Calculated properties

Q: What does r2SCAN+rVV10 give for tricarbonyl(cycloheptatriene)molybdenum adsorbed on amorphous SiO2 with 4.1 OH per nm² (1.45 nm² cell) (remark: not checked against measurements; one patch of a glass that a learned potential made; the slab has a lower form)?
A: The molecular adsorption energy (negative if bound) is -1.15 eV.